Calculated properties

We ran DFT-PBEsol on hexagonal YZrPt4Al2 (space group No. 187) and found that its minimum optical phonon frequency ω_min at the Γ point (imaginary modes negative) is 66.33 1/cm, its ab-plane electron-phonon resistivity at 300 K is 19.60 micro-ohm cm, its ρph(300 K) along c is 42.40 micro-ohm cm, its e-ph coupling constant is 0.388 and its mean free path of electrons at 300 K is 6.650 nm.
When rhombohedral ZnGa4P4S (space group No. 160) (same cell size and shape as CdGa4P4S) is calculated with hybrid DFT (HSE06), the theoretical band gap Eg is 2.2 eV.
When MgZn2S3 (space group I-4m2) is calculated with PET-OMat-S (machine-learned potential), the atomic volume is 21 Å³ per atom.
When SrGaAlTe4 (space group P4/nbm) is calculated with r2SCAN+D3(BJ), the hole effective mass (harmonic mean over directions) is 0.287 m0.
When VTa2NbC4 (space group P4/mmm) (on the lattice of TiTa2NbC4) is calculated with DFT (r2SCAN), the average nearest-neighbor distance ⟨dNN⟩ is 2.162 angstrom and the average V-site bond length (6 nearest neighbors) is 2.197 angstrom.
When KTaF6 (space group R-3m) (on the lattice of TlTaF6) is calculated with DFT-PBEsol (remark: without LO-TO splitting), the highest Γ-point phonon frequency is 673 1/cm.
We ran r2SCAN+D3(BJ) on monoclinic Sn2TeSe2S4 (space group No. 5) and found that its hole effective mass (harmonic mean over directions) is 0.849 m0, its highest Gamma-point phonon wavenumber of the calculated cell is 315.9 1/cm and its ΔH_mix relative to Sn2TeS6 (P-31m) and Sn2TeSe6 (P-31m) is 3.244 meV per atom.
When trigonal InGa5P3Sb3 (space group No. 156) (same cell size and shape as InGa5P3As3) is calculated with DFT (r2SCAN), the average nearest-neighbor distance ⟨dNN⟩ is 2.393 angstrom and the average Sb-site bond length (4 nearest neighbors) is 2.536 angstrom.
When trigonal lithium aluminum selenide (space group No. 164) is calculated with PBEsol on HSE06 bands + spin-orbit coupling, the electron mobility averaged over all directions at 300 K is 83.13 cm² V⁻¹ s⁻¹, the basal-plane electron mobility at 300 K is 101.6 cm² V⁻¹ s⁻¹, the electron mobility (∥ c, 300 K) is 46.23 cm² V⁻¹ s⁻¹, the directionally averaged hole mobility at 300 K is 24.81 cm² V⁻¹ s⁻¹, the basal-plane hole mobility at 300 K is 31.30 cm² V⁻¹ s⁻¹ and the c-axis hole mobility at 300 K is 11.84 cm² V⁻¹ s⁻¹.
We ran DFT (r2SCAN) on Li4NI (space group R-3m) and found that its atomic volume is 16 Å³ per atom.
We ran HSE06+BSE on Ca2ZnO2I2 (space group C2/m) and found that its 589 nm refractive index with excitonic contributions included is 2.291.
When tetragonal Mg2Zn3Te5 (space group No. 119) is calculated with DFT (LDA), the atomic volume is 29 Å³ per atom.
We ran rVV10 on Au2AsPSe8 (space group P1) and found that its atomic volume is 29 Å³ per atom.
We ran DFT-PBEsol on Ag4Br3I (space group I-42m) and found that its formation energy from the elements is -0.4 eV atom⁻¹.
When monoclinic Tl2Pb2S3 (space group No. 12) ((001) in-plane biaxial strain of +1%) is calculated with hybrid DFT (HSE06), the theoretical band gap Eg is 0.8 eV.
When cubic CsNa2As (space group No. 225) is calculated with SOGGA, the CBM effective mass is 0.07 m0.